Computed values

At the PBEsol+DMFT level, Re substituting for Co in Heusler MnCo2Si (space group Fm-3m) (1 in 16) shows a largest lasting moment of a d shell in the paramagnet of 3.311 μB and a largest instantaneous moment of a d shell of 3.508 μB. At the vdW-DF-cx level, Bi substituting for S in 2H-NbS2 (space group P63/mmc) (1 in 16) (remark: doubtful: it includes the strain energy of another functional's geometry) shows a substitution energy of 1.87 eV. According to hybrid DFT (HSE06), Co4Cu (space group I4/m) (remark: doubtful: the run may have ended in a false, metastable or unconverged electronic or spin state) has a net magnetic moment of 1.57 μB per atom. At the DFT (r2SCAN) level, the (10-10) surface of TlCoCl3 (space group P63/mmc) (17.6 Å film) shows an electron affinity of 4.53 eV. According to r2SCAN+D3(BJ)-ATM, a neutral S-on-Au antisite in K2AuAsS4 (space group P21/m) (32-atom cell) has a net spin moment of the cell of 1 μB and a largest spin moment on one atom of 0.283 μB. At the DFT (r2SCAN) level, Zn replacing Al (ZnAl) in ScRhGaAl4 (space group P4/mmm, #123) (1-in-16 replacement) shows a density of states within about 0.4 eV of the Fermi level of 0.265 states/eV per atom. At the optB86b-vdW level, Hf replacing Al (HfAl) in monoclinic AlNbO4 (x_Hf = 25%) (remark: doubtful: the moment doesn't fit the electron count, so bands are partly filled on this k-mesh) shows a net spin moment of the cell of 0.758 μB and a largest spin moment on one atom of 0.466 μB. According to optB86b-vdW, NiAuSnSb(11-20) (space group P3m1, #156) (10.3 Å slab) (remark: doubtful: it includes the strain energy of another functional's geometry) has a surface energy of 1.00 J/m². At the hybrid DFT (HSE06) level, the (100) surface of Ca2MoO5 (space group C2) (8.6 Å film) shows an ionization potential of 6.18 eV. According to hybrid DFT (HSE06), Si replacing Ga (SiGa) (site 3 of 4) in InGa4P4As (space group Cm, #8) (1-in-12 replacement) has a calculated widest gap near the Fermi level of 1.900 eV and a calculated gap between filled and empty levels of 0.000 eV. According to hybrid DFT (HSE06), Co3NiCu2 (space group P-6m2, #187) (remark: doubtful: it includes the strain energy of another functional's geometry) has a formation energy of 0.06 eV per atom. According to DFT (PBEsol), a neutral vacant Ga site (VGa) (next to 1 N) in Ga5N2PAs2 (space group Cm, #8) (30 atoms per supercell, pure elements as reference) has a formation energy of 1.78 eV.